DFT results

With r2SCAN with HSE06 band edges, we obtain for silicon-site phosphorus in Mg$_{2}$Si [Fm$\bar{3}$m, cubic] (remark: further charges may be stable) a transition level above valence band (+1/0) of 0.55 eV and a transition level below conduction band (+1/0) of 0.01 eV. Calculations on oxygen-site nitrogen in ZrO$_{2}$ [Pca2$_{1}$, orthorhombic] (site 4a at 0.13 0.43 0.36) with DFT-HSE06 (remark: further charges may be stable) yield a transition level above valence band (0/-1) of 2.18 eV and a transition level below conduction band (0/-1) of 3.32 eV. Calculations on Cl on O's site in BaSi4O9 [P321] (site 6g at 0.11 0.79 0.33) with r2SCAN with HSE06 band edges (remark: further charges may be stable) yield a transition level above valence band (+1/-1) of 5.26 eV and a transition level below conduction band (+1/-1) of 1.20 eV. With DFT-r2SCAN, we obtain for oxygen-site sulfur next to oxygen-site nitrogen in α-quartz SiO$_{2}$ a transition level above valence band (+1/0) of 2.07 eV and a transition level above valence band (0/-1) of 2.92 eV. Calculations on O on S's site in KTaS5 [P21/c] (site 4e at 0.2 0.22 0.81) with r2SCAN with HSE06 band edges yield a transition level above valence band (+1/0) of 0.14 eV, a transition level below conduction band (+1/0) of 2.28 eV, a transition level above valence band (0/-2) of 1.64 eV and a transition level below conduction band (0/-2) of 0.78 eV. Calculations on interstitial oxygen in Bi$_{6}$ZnO$_{7}$(PO$_{4}$)$_{2}$ [C2, monoclinic] with DFT-HSE06 (remark: further charges may be stable) yield a transition level above valence band (+3/+2) of 0.69 eV, a transition level below conduction band (+3/+2) of 3.37 eV, a transition level above valence band (+2/0) of 1.02 eV, a transition level below conduction band (+2/0) of 3.03 eV, a transition level above valence band (0/-2) of 1.56 eV and a transition level below conduction band (0/-2) of 2.50 eV. Calculations on tellurium-site iodine in SrCuTeF [P4/nmm, tetragonal] with DFT-HSE06 yield a transition level above valence band (+1/-1) of 1.92 eV and a transition level below conduction band (+1/-1) of 0.63 eV. Calculations on oxygen-site nitrogen in KScO$_{2}$ [R$\bar{3}$m, rhombohedral] with DFT-HSE06 (remark: further charges may be stable) yield a transition level above valence band (+3/+2) of 0.29 eV, a transition level below conduction band (+3/+2) of 5.07 eV, a transition level above valence band (+2/0) of 1.32 eV, a transition level below conduction band (+2/0) of 4.04 eV, a transition level above valence band (0/-1) of 2.19 eV and a transition level below conduction band (0/-1) of 3.17 eV. Calculations on an arsenic-on-selenium antisite in AgGa$_{2}$AsSe$_{2}$ [I$\bar{4}$m2, tetragonal] with r2SCAN+rVV10 with HSE06 band edges (remark: further charges may be stable) yield a transition level above valence band (0/-1) of 0.84 eV and a transition level below conduction band (0/-1) of 0.07 eV. With DFT-HSE06, we obtain for a selenium vacancy in Ag$_{2}$HgGeSe$_{3}$S [Cm, monoclinic] (site 2a at 0.68 0 0.22) (remark: further charges may be stable) a transition level above valence band (+2/0) of 0.37 eV and a transition level below conduction band (+2/0) of 0.45 eV. With DD-RSH-CAM, we obtain for a potassium vacancy in K$_{2}$Zr(BO$_{3}$)$_{2}$ [R$\bar{3}$m, rhombohedral] (remark: further charges may be stable) a transition level above valence band (0/-1) of 1.64 eV and a transition level below conduction band (0/-1) of 5.96 eV. With r2SCAN with HSE06 band edges, we obtain for aluminum-site silicon in chalcopyrite GaAlN$_{2}$ a transition level above valence band (+1/0) of 4.18 eV and a transition level below conduction band (+1/0) of 0.05 eV.